Computed values

Q: What does ωB97X-D3(BJ) give for the protolytic elimination of HF from WOFI3 + HI to form WOI4 in the gas phase?
A: The W-I bond length in the first product (bond formed by the reaction) is 2.63 Å, the MBO of the newly formed W–I bond in product 1 is 1.11, the charge on W in the first product from Hirshfeld population analysis is 0.48 e, the newly formed H–F bond distance in product 2 is 0.93 Å and the MBO of the newly formed H–F bond in product 2 is 0.97.